DFT results

Task: estimate the DFT-PBEsol result for the InSn₂Te₃ (112̄0) surface [P3̄m1] (d_slab = 6.6 Å).
Answer: surface energy per unit area 0.41 J m⁻²

Q: What does DFT-r2SCAN give for Pu4As3P [Pm-3m]?
A: The density of states N(E) averaged over approximately EF ± 0.4 eV is 1.258 states/eV per atom, the electron spin polarization in an energy window around EF is 97.74 % and the max. atomic spin moment ms is 4.795 μ_B.

Q: What does r²SCAN+D3(BJ)-ATM give for S-site N (N_S) (site 1 of 5) in Cd₂Zn₅S₅Te₂ [R3m] (on 1 of 15 sublattice sites) (remark: doubtful: the moment doesn't fit the electron count, so bands are partly filled on this k-mesh)?
A: The computed width of the largest electronic gap close to EF is 0.653 eV and the computed gap between the highest occupied and lowest unoccupied levels is 0.000 eV.

Task: estimate the PET-OMat-S (machine-learned potential) result for Ca substituting for Mg (13-fold site) in Mg2Ga [P-62m] (1 in 18).
Answer: energy of substitution -0.51 eV

Q: What does r²SCAN+rVV10 give for a neutral missing Ni atom (V_Ni) in Mg₂Ni₃In [P6₃/mmc] (supercell size: 36 atoms, reference: pure elements) (remark: doubtful: it includes the strain energy of another functional's geometry)?
A: The formation enthalpy is 1.13 eV.

Q: What does DFT-PBEsol give for the YScFe₂CGe₂ (010) surface [Cm] (d_slab = 5.8 Å)?
A: The net magnetic moment μ is 0.14 μ_B/atom.

Task: estimate the MACE-MPA-0 (machine-learned potential) result for Y₅PtAu₄ [P4/mmm].
Answer: bulk elastic modulus 87 GPa

Task: estimate the PET-MAD-S 1.6 (machine-learned potential) result for Sc2GaSn3 [I41/amd].
Answer: V/N 22.2 Å^3/atom